First-principles data

Formula; System; Functional; Remark; Result
a 4-atom Ta cluster on monolayer MoS2; lowest form found, unreacted with the surface; rev-vdW-DF2; "the same calculation in r2SCAN+rVV10 missed its lab check; rests on an intact structure that is metastable against reacting with the surface"; "Eb = [n E_adatom/slab − E_cluster/slab − (n − 1) E_slab]/n 2.38 eV; energy required to detach a single atom from the cluster onto the bare surface as an isolated adatom 3.41 eV; formation energy per atom relative to the bulk metal 2.74 eV; binding energy per atom relative to free atoms (positive = bound) 5.51 eV"
a 3-atom Ir cluster on Co(0001); lowest form found, unreacted with the surface; r2SCAN+rVV10; this method missed its lab check; "Eb = [n E_adatom/slab − E_cluster/slab − (n − 1) E_slab]/n 0.30 eV; energy required to detach a single atom from the cluster onto the bare surface as an isolated adatom 0.64 eV; formation energy per atom relative to the bulk metal 1.43 eV; binding energy per atom relative to free atoms (positive = bound) 6.15 eV"
Bi_4 adsorbed on a 2D h-BN monolayer; most stable structure located, not reacted with the substrate; rev-vdW-DF2; the same calculation in r2SCAN+rVV10 missed its lab check; "Eb = [n E_adatom/slab − E_cluster/slab − (n − 1) E_slab]/n 2.18 eV; energy required to detach a single atom from the cluster onto the bare surface as an isolated adatom 3.58 eV; binding energy per atom relative to free atoms (positive = bound) 2.36 eV; splitting energy into 2-atom + 2-atom adsorbed clusters 2.89 eV"
Re_3 on clean α-Al2O3(0001); most stable structure located, not reacted with the substrate; rev-vdW-DF2; the same calculation in r2SCAN+rVV10 missed its lab check; "Eb = [n E_adatom/slab − E_cluster/slab − (n − 1) E_slab]/n 3.03 eV; energy required to detach a single atom from the cluster onto the bare surface as an isolated adatom 4.06 eV; formation energy per atom relative to the bulk metal 3.74 eV; binding energy per atom relative to free atoms (positive = bound) 4.34 eV"
Au_2 cluster on the clean Ta-terminated θ-TaN(0001) surface; most stable structure located, not reacted with the substrate; r2SCAN+rVV10; "this method missed its lab check; the program warned about an electronic state; the slab's magnetism may be an artefact"; "Eb = [n E_adatom/slab − E_cluster/slab − (n − 1) E_slab]/n -0.05 eV; energy required to detach a single atom from the cluster onto the bare surface as an isolated adatom -0.09 eV; formation energy per atom relative to the bulk metal -0.86 eV; binding energy per atom relative to free atoms (positive = bound) 4.68 eV"
Mn6 cluster adsorbed on monolayer WSe2; most stable structure located, not reacted with the substrate; HSE06+D3(BJ)//r2SCAN+rVV10; "the same calculation in r2SCAN+rVV10 missed its lab check; the program warned about an electronic state; the flat form isn't level"; "Eb = [n E_adatom/slab − E_cluster/slab − (n − 1) E_slab]/n 0.84 eV; binding energy per atom relative to free atoms (positive = bound) 1.28 eV; splitting energy into 4-atom + 2-atom adsorbed clusters 1.50 eV"
a 6-atom Mn cluster on monolayer WS2; lowest form found, unreacted with the surface; PBEsol; the same calculation in r2SCAN+rVV10 missed its lab check; "Eb = [n E_adatom/slab − E_cluster/slab − (n − 1) E_slab]/n 1.43 eV; energy required to detach a single atom from the cluster onto the bare surface as an isolated adatom 2.17 eV; binding energy per atom relative to free atoms (positive = bound) 2.46 eV; splitting energy into 3-atom + 3-atom adsorbed clusters 2.59 eV"
4-atom nickel cluster supported on bare β-Mo2N(001); most stable structure located, not reacted with the substrate; RPBE; the same calculation in r2SCAN+rVV10 missed its lab check; "Eb = [n E_adatom/slab − E_cluster/slab − (n − 1) E_slab]/n 0.14 eV; formation energy per atom relative to the bulk metal 0.47 eV; binding energy per atom relative to free atoms (positive = bound) 3.66 eV; splitting energy into 2-atom + 2-atom adsorbed clusters 1.14 eV"
cluster of 3 Rh atoms on the bare RuAl(110) surface; most stable structure located, not reacted with the substrate; RPBE; the same calculation in r2SCAN+rVV10 missed its lab check; "Eb = [n E_adatom/slab − E_cluster/slab − (n − 1) E_slab]/n 0.28 eV; energy required to detach a single atom from the cluster onto the bare surface as an isolated adatom 0.56 eV; formation energy per atom relative to the bulk metal 0.37 eV; binding energy per atom relative to free atoms (positive = bound) 4.61 eV"
2-atom W cluster on TiN(111) terminated by a complete O layer at the positions of the next N layer; most stable structure located, not reacted with the substrate; PBEsol; "the same calculation in r2SCAN+rVV10 missed its lab check; rests on an intact structure that is metastable against reacting with the surface; an idealized termination"; "Eb = [n E_adatom/slab − E_cluster/slab − (n − 1) E_slab]/n -0.24 eV; energy required to detach a single atom from the cluster onto the bare surface as an isolated adatom -0.47 eV; formation energy per atom relative to the bulk metal 4.34 eV; binding energy per atom relative to free atoms (positive = bound) 4.81 eV"
a 5-atom Ru cluster on α-cristobalite SiO2(101) with 4.9 NH2 per nm²; lowest form found, unreacted with the surface; PBEsol; "the same calculation in r2SCAN+rVV10 missed its lab check; may include a change of the surface itself; an atom lies within the surface; includes the cost of raising sunken adatoms to the surface; a cluster changed between flat and heaped in this method; the surface is metastable, as it has a lower form"; "Eb = [n E_adatom/slab − E_cluster/slab − (n − 1) E_slab]/n 1.41 eV; energy required to detach a single atom from the cluster onto the bare surface as an isolated adatom 2.81 eV"
2-atom titanium cluster supported on monolayer HfS2 in the 1T phase; most stable structure located, not reacted with the substrate; r2SCAN+rVV10; this method missed its lab check; "Eb = [n E_adatom/slab − E_cluster/slab − (n − 1) E_slab]/n -0.15 eV; energy required to detach a single atom from the cluster onto the bare surface as an isolated adatom -0.30 eV; formation energy per atom relative to the bulk metal 0.88 eV; binding energy per atom relative to free atoms (positive = bound) 4.00 eV"
a 2-atom Bi cluster on Mo(110); lowest form found, unreacted with the surface; RPBE; the same calculation in r2SCAN+rVV10 missed its lab check; "Eb = [n E_adatom/slab − E_cluster/slab − (n − 1) E_slab]/n -0.07 eV; energy required to detach a single atom from the cluster onto the bare surface as an isolated adatom -0.14 eV; binding energy per atom relative to free atoms (positive = bound) 3.68 eV"
4-atom platinum cluster supported on bare β-Si3N4(0001); most stable structure located, not reacted with the substrate; PBEsol; "the same calculation in r2SCAN+rVV10 missed its lab check; the surface is metastable, as it has a lower form"; "Eb = [n E_adatom/slab − E_cluster/slab − (n − 1) E_slab]/n -0.08 eV; energy required to detach a single atom from the cluster onto the bare surface as an isolated adatom -0.47 eV; formation energy per atom relative to the bulk metal 0.40 eV; splitting energy into 2-atom + 2-atom adsorbed clusters -0.67 eV"
rhodium cluster (n = 3) on a bare monoclinic-phase HfO2(-111) substrate; most stable structure located, not reacted with the substrate; rev-vdW-DF2; "the same calculation in r2SCAN+rVV10 missed its lab check; rests on an intact structure that is metastable against reacting with the surface"; "Eb = [n E_adatom/slab − E_cluster/slab − (n − 1) E_slab]/n 0.79 eV; energy required to detach a single atom from the cluster onto the bare surface as an isolated adatom 0.90 eV"
6-atom Ag cluster on CH3-covered Si(111) with full coverage of one CH3 on each top-layer Si atom; most stable structure located, not reacted with the substrate; HSE06+D3(BJ)//r2SCAN+rVV10; the same calculation in r2SCAN+rVV10 missed its lab check; "Eb = [n E_adatom/slab − E_cluster/slab − (n − 1) E_slab]/n 1.30 eV; binding energy per atom relative to free atoms (positive = bound) 1.55 eV; splitting energy into 4-atom + 2-atom adsorbed clusters 2.14 eV"
W cluster with 6 atoms on Rh(111); most stable structure located, not reacted with the substrate; PBEsol; "the same calculation in r2SCAN+rVV10 missed its lab check; a larger cell may hold a lower, longer shape"; "Eb = [n E_adatom/slab − E_cluster/slab − (n − 1) E_slab]/n 0.48 eV; formation energy per atom relative to the bulk metal 1.39 eV; binding energy per atom relative to free atoms (positive = bound) 7.75 eV; splitting energy into 4-atom + 2-atom adsorbed clusters 1.70 eV; splitting energy into 3-atom + 3-atom adsorbed clusters 1.24 eV"
a 3-atom W cluster on bare α-MoO3(010); lowest form found, unreacted with the surface; r2SCAN+rVV10; "this method missed its lab check; an atom lies within the surface; may include a change of the surface itself; rests on an intact structure that is metastable against reacting with the surface"; "Eb = [n E_adatom/slab − E_cluster/slab − (n − 1) E_slab]/n -0.35 eV; energy required to detach a single atom from the cluster onto the bare surface as an isolated adatom -0.47 eV"
Pt cluster with 3 atoms on Cu(111); most stable structure located, not reacted with the substrate; RPBE; the same calculation in r2SCAN+rVV10 missed its lab check; "Eb = [n E_adatom/slab − E_cluster/slab − (n − 1) E_slab]/n 0.35 eV; energy required to detach a single atom from the cluster onto the bare surface as an isolated adatom 0.70 eV; formation energy per atom relative to the bulk metal 0.65 eV; binding energy per atom relative to free atoms (positive = bound) 4.18 eV"
2-atom Ir cluster on bare C54-TiSi2(001); lowest energy found, reactions with the surface allowed; PBEsol; "the same calculation in r2SCAN+rVV10 missed its lab check; may include a change of the surface itself; it reacts with the surface, and a lower structure may well be missing; the thin slab distorts; the surface is metastable, as it has a lower form"; "Eb = [n E_adatom/slab − E_cluster/slab − (n − 1) E_slab]/n -0.12 eV; formation energy per atom relative to the bulk metal -0.78 eV; binding energy per atom relative to free atoms (positive = bound) 9.15 eV"
cluster of 6 In atoms on the bare MgO(100) surface; most stable structure located, not reacted with the substrate; r2SCAN+rVV10; this method missed its lab check; "Eb = [n E_adatom/slab − E_cluster/slab − (n − 1) E_slab]/n 1.12 eV; energy required to detach a single atom from the cluster onto the bare surface as an isolated adatom 1.52 eV; binding energy per atom relative to free atoms (positive = bound) 2.01 eV; splitting energy into 4-atom + 2-atom adsorbed clusters 1.12 eV; splitting energy into 3-atom + 3-atom adsorbed clusters 2.07 eV"
W6 cluster adsorbed on monolayer MoSe2; most stable structure located, not reacted with the substrate; rev-vdW-DF2; "the same calculation in r2SCAN+rVV10 missed its lab check; rests on an intact structure that is metastable against reacting with the surface"; "Eb = [n E_adatom/slab − E_cluster/slab − (n − 1) E_slab]/n 3.84 eV; energy required to detach a single atom from the cluster onto the bare surface as an isolated adatom 5.33 eV; splitting energy into 4-atom + 2-atom adsorbed clusters 6.17 eV; splitting energy into 3-atom + 3-atom adsorbed clusters 7.06 eV"
Pt cluster with 3 atoms on Ir(111); most stable structure located, not reacted with the substrate; r2SCAN+rVV10; this method missed its lab check; "Eb = [n E_adatom/slab − E_cluster/slab − (n − 1) E_slab]/n 0.33 eV; energy required to detach a single atom from the cluster onto the bare surface as an isolated adatom 0.69 eV; formation energy per atom relative to the bulk metal 0.61 eV; binding energy per atom relative to free atoms (positive = bound) 5.50 eV"
Fe_6/graphene; most stable structure located, not reacted with the substrate; rev-vdW-DF2; the same calculation in r2SCAN+rVV10 missed its lab check; "Eb = [n E_adatom/slab − E_cluster/slab − (n − 1) E_slab]/n 1.96 eV; energy required to detach a single atom from the cluster onto the bare surface as an isolated adatom 2.85 eV; formation energy per atom relative to the bulk metal 2.21 eV; binding energy per atom relative to free atoms (positive = bound) 2.82 eV; splitting energy into 4-atom + 2-atom adsorbed clusters 3.44 eV; splitting energy into 3-atom + 3-atom adsorbed clusters 3.55 eV"
cluster of 4 Ag atoms on the bare GaAs(110) surface; most stable structure located, not reacted with the substrate; HSE06+D3(BJ)//r2SCAN+rVV10; "the same calculation in r2SCAN+rVV10 missed its lab check; the flat form isn't level"; "Eb = [n E_adatom/slab − E_cluster/slab − (n − 1) E_slab]/n 0.55 eV; binding energy per atom relative to free atoms (positive = bound) 2.30 eV; splitting energy into 2-atom + 2-atom adsorbed clusters 0.16 eV"
Mo cluster with 6 atoms on Ru(0001); most stable structure located, not reacted with the substrate; RPBE; the same calculation in r2SCAN+rVV10 missed its lab check; "Eb = [n E_adatom/slab − E_cluster/slab − (n − 1) E_slab]/n 0.09 eV; energy required to detach a single atom from the cluster onto the bare surface as an isolated adatom 0.20 eV; formation energy per atom relative to the bulk metal 0.77 eV; binding energy per atom relative to free atoms (positive = bound) 4.88 eV; splitting energy into 4-atom + 2-atom adsorbed clusters 0.68 eV; splitting energy into 3-atom + 3-atom adsorbed clusters 0.51 eV"
5-atom Au cluster on the bare, p(2×2)-reconstructed Ge(100) surface with buckled dimers; most stable structure located, not reacted with the substrate; r2SCAN+rVV10; "this method missed its lab check; may include a change of the surface itself; rests on an intact structure that is metastable against reacting with the surface"; "Eb = [n E_adatom/slab − E_cluster/slab − (n − 1) E_slab]/n 0.28 eV; energy required to detach a single atom from the cluster onto the bare surface as an isolated adatom 0.55 eV; formation energy per atom relative to the bulk metal 0.41 eV; binding energy per atom relative to free atoms (positive = bound) 3.41 eV; splitting energy into 3-atom + 2-atom adsorbed clusters 0.72 eV"
cluster of 2 Al atoms on the bare NiAl(110) surface; most stable structure located, not reacted with the substrate; RPBE; the same calculation in r2SCAN+rVV10 missed its lab check; "Eb = [n E_adatom/slab − E_cluster/slab − (n − 1) E_slab]/n 0.18 eV; energy required to detach a single atom from the cluster onto the bare surface as an isolated adatom 0.36 eV; formation energy per atom relative to the bulk metal 0.19 eV; binding energy per atom relative to free atoms (positive = bound) 2.96 eV"